First-principles data

When Co2Zn2CdSn (Amm2) is calculated with GGA-PBEsol, the energy of formation is -0.01 eV/atom. We ran rev-vdW-DF2 on Ca2PbCl6 (P-31m) (+1.5% biaxial strain in the (0001) plane) and found that its energy relative to the unstrained cell is 1.778 meV/atom and its mean in-plane stress, positive in tension is 0.710 GPa. We ran GGA-PBEsol on WTiPt2 (Cmmm) and found that its density of states within about 0.2 eV of the Fermi level is 0.602 states/eV per atom, its mean Fermi velocity is 4.583 10⁵ m/s, its shear modulus (Hill average) is 143.7 GPa, its Young's modulus (Hill average) is 367.4 GPa, its Poisson's ratio (Hill average) is 0.278 and its longitudinal speed of sound in a polycrystal is 5.201 km/s. We ran Stillinger-Weber (force field) on ordered Hg0.8Zn0.2Se0.4Te0.6 (R3m) (+1.5% shear strain between [0001] and [1-100]) and found that its energy relative to the unstrained cell is 0.332 meV/atom and its shear stress is 0.236 GPa. When Li8In (I4/mmm) is calculated with PET-OMat-S (machine-learned potential) (remark: doubtful: it relaxed to a cell whose proportions differ from the given one's by over 8%), the volume is 19.2 Å³/atom. We ran HSE06+D3 on 3R-Lu2CCl2 and found that its mean electron mass is 0.51 m_e. When ordered Cd0.4Hg0.6Te (I-4m2) is calculated with TASK, the mean electron mass is 0.04 m_e. When CsAlSe2O8 (P-3m1) (at 8 GPa) is calculated with GGA-PBEsol, the onset of strong absorption (10 per μm) is 4.604 eV, the reflectance at 589 nm is 9.024 %, the refractive index at 589 nm is 1.859, the extinction coefficient at 589 nm is 0.000, the refractive index at 193 nm is 1.827 and the extinction coefficient at 193 nm is 0.354. When TaReTe4 (Pmma) is calculated with HSE, the median energy of the optical transitions is 3.499 eV. When Sc2S3 (Fddd) (+1.6% uniaxial strain along [001], other dimensions held) is calculated with HSE, the mean distance to the nearest neighbour is 2.556 Å, the shortest distance from Sc to its first shell of neighbours is 2.549 Å and the longest distance from Sc to its first shell of neighbours is 2.639 Å. We ran PET-OMat-S (machine-learned potential) on AgAu5Ga2Bi2 (P3m1) and found that its energy of formation is -0.02 eV/atom. We ran rVV10 on SiCl2F3I (Cmce) and found that its theoretical smallest direct gap is 2.175 eV.